Simulation summary

Pt4TiLa2Ge3 [#115] | r²SCAN | C11: 202 GPa | C12: 72.1 GPa | C13: 125 GPa | C33: 164 GPa | C44: 44.4 GPa | C66: 22.6 GPa
TaSiP [#129] | r²SCAN | C11: 335 GPa | C12: 103 GPa | C13: 89.2 GPa | C33: 438 GPa | C44: 86.8 GPa | C66: 160 GPa
sinkankasite (MnAl(HPO4)2(OH)·6H2O) | r2SCAN+U+rVV10 | C45: 1.6 GPa | C46: 5.0 GPa | C56: -4.7 GPa
C15 ScIr2 [Fd-3m] | r²SCAN | C11: 341 GPa | C12: 184 GPa | C44: 132 GPa
BaSr2Ca3 [P4/mmm] | r²SCAN | C11: 14.1 GPa | C12: 14.9 GPa | C13: 10.5 GPa | C33: 15.6 GPa | C44: 10.8 GPa | C66: 13.9 GPa
BaRhAsF [P4/nmm] | r²SCAN | C11: 129 GPa | C12: 37.3 GPa | C13: 55.6 GPa | C33: 95.9 GPa | C44: 39.8 GPa | C66: 29.1 GPa
MnBa3Sb2O6 [#164] | r2SCAN+U | C11: 152 GPa | C12: 48.8 GPa | C13: 31.2 GPa | C33: 166 GPa | C44: 37.8 GPa | C14: 10.2 GPa
Al2Ni9Si [#123] | r²SCAN | C11: 297 GPa | C12: 171 GPa | C13: 172 GPa | C33: 298 GPa | C44: 151 GPa | C66: 150 GPa
ZnPt2TiLa [#119] | r²SCAN | C11: 143 GPa | C12: 112 GPa | C13: 108 GPa | C33: 176 GPa | C44: 17.7 GPa | C66: 35.1 GPa
Al2FeMn [#47] | r²SCAN | C44: 110 GPa | C55: 96.7 GPa | C66: 108 GPa
Ba4CrNb3O12 [Im-3m] | r2SCAN+U | C11: 306 GPa | C12: 111 GPa | C44: 100 GPa
GaScMgO4 [#74] | r²SCAN | C11: 306 GPa | C12: 94.8 GPa | C13: 133 GPa | C22: 333 GPa | C23: 129 GPa | C33: 273 GPa
Sn3IrRu2Mg3 [#189] | r²SCAN | C11: 219 GPa | C12: 97.7 GPa | C13: 78.0 GPa | C33: 171 GPa | C44: 45.2 GPa
Ag2SiSe3 [#14] | r²SCAN | C46: 1.5 GPa
Co3Si [Cmcm] | r²SCAN | C44: 118 GPa | C55: 160 GPa | C66: 149 GPa
VMnRu2 [Fm-3m] | r²SCAN | C11: 344 GPa | C12: 186 GPa | C44: 139 GPa